First-principles data

Calculations on tetragonal LiCl (space group I4/mmm, tetragonal) with optB88-vdW yield an enthalpy of formation of -2.03 eV per atom. In the lab, LiCl (Fm-3m) shows a formation enthalpy of -405 kJ/mol (298 K).